Simulation summary

tetragonal La2MgZnN in P4/mmm, no. 123 by HSE06 => elastic constant C33 108.2 GPa, elastic constant C44 50.62 GPa, ω_max(Γ) of the simulation cell 509.6 cm-1, VRH Poisson's ratio 0.231, polycrystalline longitudinal sound velocity 4.811 km s⁻¹, isotropic aggregate VS 2.844 km s⁻¹
AgAl2O3I in Cm by r²SCAN => DOS within ~0.2 eV of EF 0.043 states/eV per atom
trigonal RbKAgRhH6 in P3m1, no. 156 by GGA-PBEsol => cell volume per atom 15.4 Å³/atom
triclinic Ge4RuP4 in P1, no. 1 by vdW-DF3-opt2 => hole effective mass (harmonic mean over directions) 1.116 m₀
ZnSe in P42/mnm by HSE06 => theoretical density 4.918 g/cc, ⟨dNN⟩ 2.445 Å, unit-cell parameter a 6.939 Å, c lattice constant 4.049 Å, average bond length from Zn to its 4 closest atoms 2.473 Å; vs measured: ZnSe (F-43m): density 5.266 g/cm³
monoclinic Mg2CdTe3 in Cc, no. 9 by GGA-PBEsol => mean electronic dielectric constant ε∞ 6.430, directionally averaged long-wavelength refractive index 2.536
monoclinic ZrNbAl6 in C2/m, no. 12 by GGA-PBEsol => incompressibility 120 GPa
monoclinic Gd3RbNa2S6 in C2/m, no. 12 by r²SCAN => magnetic moment 1.75 Bohr magnetons per atom